Simulation summary

Ti4WCu3 in No. 123
functional: DFT-r2SCAN
remark: without LO-TO splitting
top zone-centre optical mode: 285 1/cm

Cd4SSe2Te in I-42m
functional: DFT-r2SCAN
remark: without LO-TO splitting
top zone-centre optical mode: 262 1/cm

MnPd2Pb in No. 225
functional: DFT-PBEsol
remark: without LO-TO splitting
top zone-centre optical mode: 162 1/cm

SrNi2As2 in No. 139, biaxial ε∥ = -1.5%, (100) plane
functional: HSE12s
remark: without LO-TO splitting
top zone-centre optical mode: 241 1/cm

RuAu3 in Cmmm
functional: DFT-PBEsol
remark: without LO-TO splitting
top zone-centre optical mode: 177 1/cm

La2CuAl3 in No. 8
functional: DFT-PBEsol
remark: without LO-TO splitting
top zone-centre optical mode: 311 1/cm

NbWSi in Pnma
functional: PET-OMat-S (machine-learned potential)
remark: without LO-TO splitting
top zone-centre optical mode: 437 1/cm

Gd2BiO2 in I4/mmm
functional: DFT-r2SCAN
remark: without LO-TO splitting
top zone-centre optical mode: 508 1/cm

CaLaAgGa in F-43m
functional: DFT-HSE06
remark: without LO-TO splitting
top zone-centre optical mode: 170 1/cm

TiMoGeC3 in No. 156, biaxial ε∥ = -0.8%, (0001) plane
functional: DFT-r2SCAN
remark: without LO-TO splitting
top zone-centre optical mode: 778 1/cm

Nb5Ni in No. 123
functional: HSEsol
remark: without LO-TO splitting
top zone-centre optical mode: 239 1/cm

Hf3ZrIn2C2 in P3m1
functional: DFT-PBEsol
remark: without LO-TO splitting
top zone-centre optical mode: 608 1/cm

Cs2NaZnF6 in Fm-3m, at 8 GPa
functional: DFT-PBEsol
remark: without LO-TO splitting
top zone-centre optical mode: 444 1/cm

WPtCu in No. 187
functional: DFT-PBEsol
remark: without LO-TO splitting
top zone-centre optical mode: 268 1/cm

NbCo4Al in F-43m, -0.75% uniaxial strain along [001]
functional: DFT-HSE06
remark: without LO-TO splitting
top zone-centre optical mode: 401 1/cm

ZnCdAl2Cl8 in P1
functional: r²SCAN+D3(BJ)
remark: without LO-TO splitting
top zone-centre optical mode: 545 1/cm